First-principles data

Crystal & Symmetry & Case & Theory & Remark & Result \\
\hline
β-trisilicon tetranitride & - & Cr$_{\mathrm{i}}$ center, optimal growth conditions for doping, Cr at 0 eV on a chemical-potential scale where the pure element is 0 & r²SCAN with HSE06 band edges & a lower state may be missing; not checked against measurements & formation energy with Fermi level in mid gap 3.15 eV \\
alpha-aluminium oxide & R$\bar{3}$c, No. 167 & As$_{\mathrm{i}}$ center, atoms exchanged with reservoirs of the pure elements & r²SCAN with HSE06 band edges & a lower state may be missing; an unsure finite-size correction; not checked against measurements & formation energy with Fermi level in mid gap 10.03 eV; most stable charge with Fermi level in mid gap 3 e \\
cubic dysprosium(III) oxide & - & Mo$_{\mathrm{Dy}}$ center, at the 8a Wyckoff position, CN = 6 (O), d$_{avg}$ = 2.28 Å, Δμ$_i$ = 0 for all exchanged species, referenced to the pure elements & r²SCAN with HSE06 band edges & the guest's 4f shell is frozen; not checked against measurements & formation energy with Fermi level in mid gap 4.72 eV; most stable charge with Fermi level in mid gap 2 e \\
3C-gallium(III) phosphide & - & Cr$_{\mathrm{Ga}}$ center, atoms exchanged with reservoirs of the pure elements & r²SCAN with HSE06 band edges & not checked against measurements & formation energy with Fermi level in mid gap 1.40 eV; most stable charge with Fermi level in mid gap 0.00 e \\
magnesia & Fm$\bar{3}$m, No. 225 & F$_{\mathrm{i}}$ center, atoms exchanged with reservoirs of the pure elements & rev-vdW-DF2 with HSE06 band edges & a lower state may be missing; not checked against measurements & formation energy with Fermi level in mid gap 1.67 eV; most stable charge with Fermi level in mid gap -1 e \\
cubic indium(III) arsenide & F$\bar{4}$3m, No. 216 & B$_{\mathrm{i}}$ center, atoms exchanged with reservoirs of the pure elements & rev-vdW-DF2 with HSE06 band edges & a lower state may be missing; not checked against measurements & formation energy with Fermi level in mid gap 3.20 eV; most stable charge with Fermi level in mid gap 1 e \\
ScAl7N8 & Cm & P on Sc's site, an ordered alloy, with the pure elements as reservoirs & HSE & a hybrid suits this metal reservoir poorly; not checked against measurements & formation energy with Fermi level in mid gap 2.32 eV; most stable charge with Fermi level in mid gap 2 e; formation energy with Fermi level at valence band top (charge +2) -3.06 eV; formation energy with Fermi level at valence band top (charge 0) 5.45 eV \\
2H-WSe2 & P63/mmc & Li on W's site, with the pure elements as reservoirs & HSE & a lower state may be missing; a hybrid suits this metal reservoir poorly; not checked against measurements & formation energy with Fermi level in mid gap 3.17 eV; most stable charge with Fermi level in mid gap -1 e; formation energy with Fermi level at valence band top (charge 0) 3.44 eV; formation energy with Fermi level at valence band top (charge -1) 3.93 eV \\
IGZO & R3m, No. 160 & Ge$_{\mathrm{Zn}}$ center, atoms exchanged with reservoirs of the pure elements & HSE & not checked against measurements & formation energy with Fermi level in mid gap -2.07 eV; most stable charge with Fermi level in mid gap 2 e; formation energy with Fermi level at valence band top (charge +2) -5.11 eV \\
t-hafnium dioxide & - & La$_{\mathrm{Hf}}$ center, atoms exchanged with reservoirs of the pure elements & HSE & a hybrid suits this metal reservoir poorly; not checked against measurements & formation energy with Fermi level in mid gap 1.48 eV; most stable charge with Fermi level in mid gap -1 e; formation energy with Fermi level at valence band top (charge -1) 4.63 eV; formation energy with Fermi level at valence band top (charge -2) 10.48 eV \\
β-gallia & - & F$_{\mathrm{O}}$ center, 4i Wyckoff site, 3 Ga neighbours, mean distance 1.91 Å, chemical potentials set to the elemental phases & rev-vdW-DF2 with HSE06 band edges & not checked against measurements & formation energy with Fermi level in mid gap -1.26 eV; most stable charge with Fermi level in mid gap 1 e \\
cuprite (dicopper oxide) & - & Na$_{\mathrm{Cu}}$ center, atoms exchanged with reservoirs of the pure elements & r²SCAN with HSE06 band edges & not converged with the cell's size; not checked against measurements & formation energy with Fermi level in mid gap -1.30 eV; most stable charge with Fermi level in mid gap 0.00 e \\
3R-MoS2 & R3m & P on Mo's site, with the pure elements as reservoirs & HSE & a hybrid suits this metal reservoir poorly; not checked against measurements & formation energy with Fermi level in mid gap 5.11 eV; most stable charge with Fermi level in mid gap -1 e; formation energy with Fermi level at valence band top (charge 0) 5.56 eV; formation energy with Fermi level at valence band top (charge -1) 5.77 eV \\
rhombohedral antimony tritelluride & R$\bar{3}$m, No. 166 & C$_{\mathrm{i}}$ center, atoms exchanged with reservoirs of the pure elements & r²SCAN+rVV10 with HSE06 band edges & an unsure finite-size correction; a lower state may be missing; not checked against measurements & formation energy with Fermi level in mid gap 3.36 eV; most stable charge with Fermi level in mid gap -2 e \\
hexagonal lanthanum(III) oxide & - & Ni$_{\mathrm{i}}$ center, atoms exchanged with reservoirs of the pure elements & rev-vdW-DF2 with HSE06 band edges & a lower state may be missing; not checked against measurements & formation energy with Fermi level in mid gap 2.88 eV; most stable charge with Fermi level in mid gap 0.00 e \\
alpha-TeO2 & P41212 & Na on Te's site, with the pure elements as reservoirs & rev-vdW-DF2 with HSE06 band edges & not checked against measurements & formation energy with Fermi level in mid gap -0.42 eV; most stable charge with Fermi level in mid gap -3 e \\
silicon carbodiimide nitride & Aea2, No. 41 & Sb$_{\mathrm{Si}}$ center, atoms exchanged with reservoirs of the pure elements & rev-vdW-DF2 with HSE06 band edges & not converged with the cell's size; not checked against measurements & formation energy with Fermi level in mid gap 4.35 eV; most stable charge with Fermi level in mid gap -1 e \\
YAG (yttrium aluminum garnet) & - & P$_{\mathrm{O}}$ center, atoms exchanged with reservoirs of the pure elements & HSE & not checked against measurements & formation energy with Fermi level in mid gap 8.33 eV; most stable charge with Fermi level in mid gap 1 e; formation energy with Fermi level at valence band top (charge +3) -0.88 eV; formation energy with Fermi level at valence band top (charge +1) 5.18 eV; formation energy with Fermi level at valence band top (charge -1) 12.73 eV \\
hafnon (hafnium orthosilicate) & - & Mg$_{\mathrm{i}}$ center, atoms exchanged with reservoirs of the pure elements & r²SCAN with HSE06 band edges & a lower state may be missing; not checked against measurements & formation energy with Fermi level in mid gap 0.49 eV; most stable charge with Fermi level in mid gap 2 e \\
polar orthorhombic zirconium oxide & - & Na$_{\mathrm{Zr}}$ center, atoms exchanged with reservoirs of the pure elements & rev-vdW-DF2 with HSE06 band edges & not checked against measurements & formation energy with Fermi level in mid gap 6.58 eV; most stable charge with Fermi level in mid gap -3 e \\
hexagonal boron nitride & - & Cr$_{\mathrm{B}}$ center, atoms exchanged with reservoirs of the pure elements & HSE & a hybrid suits this metal reservoir poorly; not checked against measurements & formation energy with Fermi level in mid gap 4.74 eV; most stable charge with Fermi level in mid gap 0.00 e; formation energy with Fermi level at valence band top (charge +1) 2.86 eV; formation energy with Fermi level at valence band top (charge 0) 4.74 eV; formation energy with Fermi level at valence band top (charge -1) 9.07 eV \\
2H-molybdenum(IV) selenide & P6$_3$/mmc, No. 194 & Y$_{\mathrm{Mo}}$ center, atoms exchanged with reservoirs of the pure elements & r²SCAN+rVV10 with HSE06 band edges & not checked against measurements & formation energy with Fermi level in mid gap -0.18 eV; most stable charge with Fermi level in mid gap -1 e \\
zinc blende Ge$_{0.5}$Si$_{0.5}$ & - & Re$_{\mathrm{Ge}}$ center, atoms exchanged with reservoirs of the pure elements & r²SCAN with HSE06 band edges & not checked against measurements & formation energy with Fermi level in mid gap 2.25 eV; most stable charge with Fermi level in mid gap -1 e \\
rutile germanium oxide & P4$_2$/mnm, No. 136 & Ru$_{\mathrm{i}}$ center, atoms exchanged with reservoirs of the pure elements & r²SCAN with HSE06 band edges & a lower state may be missing; not checked against measurements & formation energy with Fermi level in mid gap 4.35 eV; most stable charge with Fermi level in mid gap 2 e \\